We ran r2SCAN+rVV10 on a film of chalcopyrite CaGeN2(001) on tetragonal ZnGeP2(100) and found that its work of separation is 1.81 J/m², its smallest cross-interface atomic separation is 1.66 Å and its interface dipole Δ is -1.73 eV.
We ran r2SCAN+rVV10 on a film of face-centered cubic Pt(111) on rhombohedral B13C2(0001), coincidence cell 2 and found that its work of separation is 4.47 J/m², its smallest cross-interface atomic separation is 2.02 Å and its work function difference (film minus the substrate) is 0.583 eV.
We ran r2SCAN+rVV10 on a film of orthorhombic Pd2B(101) on hexagonal perovskite Ba5Ta4O15(0001) (remark: this method failed a lab check: work of separation) and found that its work of separation is 0.852 J/m².
When P63/mmc Lu(0001) on P42/nmc ZrO2(101) is calculated with r2SCAN+rVV10 (remark: this method failed a lab check: work of separation), the work of separation is 2.65 J/m².
We ran r2SCAN+rVV10 on a film of rhombohedral Ba3As2O8(0001) on anosovite-type Ta3N5(110) and found that its work of separation is 0.884 J/m², its smallest cross-interface atomic separation is 2.16 Å and its interface dipole Δ is -3.41 eV.
We ran r2SCAN+rVV10 on Fm-3m TiN(100) on Fm-3m ZrO2(111) (remark: this method failed a lab check: work of separation) and found that its work of separation is 1.43 J/m².
When a film of orthorhombic Sr2Si(100) on tetragonal K2PtCl4(001) is calculated with r2SCAN+rVV10, the work of separation is 0.856 J/m², the smallest cross-interface atomic separation is 2.77 Å and the interface dipole Δ is 0.676 eV.
When a film of rhombohedral NiS(10-11) on rhombohedral ZnPtF6(11-20), coincidence cell 2 is calculated with r2SCAN+rVV10 (remark: this method failed a lab check: work of separation), the work of separation is 0.677 J/m².
When a film of cubic MgTe2(100) on cubic Rb2SnCl6(100) is calculated with r2SCAN+rVV10, the work of separation is 0.228 J/m², the smallest cross-interface atomic separation is 2.71 Å and the interface dipole Δ is 1.39 eV.
When a film of hexagonal PdTe(10-10) on tetragonal PbTiO3(100) is calculated with r2SCAN+rVV10 (remark: this method failed a lab check: work of separation), the work of separation is 0.401 J/m².
When a film of α-W(100) on rhombohedral AgScO2(01-12) is calculated with r2SCAN+rVV10 (remark: this method failed a lab check: work of separation), the work of separation is 3.32 J/m².
We ran r2SCAN+rVV10 on C2/m Nb2Se(001) on Ibam Ba2ZnSb2(010) (remark: this method failed a lab check: work of separation) and found that its work of separation is 0.833 J/m².
We ran r2SCAN+rVV10 on Pt(111) on an YOF(0001) substrate (remark: this method failed a lab check: a work of adhesion's change between two substrates) and found that its work of separation is 0.540 J/m², its metal–substrate work of adhesion Wa (not exceeding 2σ_metal) is 0.538 J/m² and its wetting angle θ is 138 deg.
When a film of monoclinic Cs2PaF7(001) on NaCl-type NdN(100) is calculated with r2SCAN+rVV10, the work of separation is 0.623 J/m², the smallest cross-interface atomic separation is 2.45 Å and the interface dipole Δ is 0.139 eV.
We ran r2SCAN+rVV10 on a film of orthorhombic Sr2PdO3(001) on cubic GaAs(110), coincidence cell 3 and found that its work of separation is 0.407 J/m², its smallest cross-interface atomic separation is 3.16 Å and its interface dipole Δ is -0.973 eV.
When P-4m2 AlInP2(112) [zincblende (110)] on Cc Cu2SiSe3(010) is calculated with r2SCAN+rVV10, the work of separation is 1.60 J/m², the smallest cross-interface atomic separation is 2.21 Å and the interface dipole Δ is -0.488 eV.
When a film of cubic K2Se(111) on cubic CdTe(110) is calculated with r2SCAN+rVV10, the work of separation is 0.163 J/m², the smallest cross-interface atomic separation is 3.41 Å and the interface dipole Δ is -0.851 eV.
We ran r2SCAN+rVV10 on a film of hexagonal Mg(10-10) on A15 Nb3Au(100) and found that its work of separation is 2.75 J/m², its smallest cross-interface atomic separation is 2.52 Å and its work function difference (film minus the substrate) is -0.949 eV.
When a film of cubic TaN(100) on cubic ScN(100), coincidence cell 2 is calculated with r2SCAN+rVV10 (remark: this method failed a lab check: work of separation), the work of separation is 2.45 J/m².
When a film of cubic LaS(100) on cubic Ir(100), coincidence cell 2 is calculated with r2SCAN+rVV10, the work of separation is 3.17 J/m², the smallest cross-interface atomic separation is 2.78 Å and the work function difference (film minus the substrate) is -3.62 eV.
We ran r2SCAN+rVV10 on a film of cubic V3Sb(110) on cubic ZrRh3(110) and found that its work of separation is 6.34 J/m², its smallest cross-interface atomic separation is 2.26 Å and its work function difference (film minus the substrate) is -0.612 eV.
When I4/mcm Ta2Ni(101) on Pbam PbZrO3(100) is calculated with r2SCAN+rVV10 (remark: this method failed a lab check: work of separation), the work of separation is 2.23 J/m².
We ran r2SCAN+rVV10 on a film of tetragonal Zr2Ni(211) on rhombohedral KHoS2(0001) (remark: this method failed a lab check: work of separation) and found that its work of separation is 0.294 J/m².
When a film of hexagonal Ti2GaC(0001) on hexagonal MgTe(11-20) is calculated with r2SCAN+rVV10 (remark: this method failed a lab check: work of separation), the work of separation is 1.84 J/m².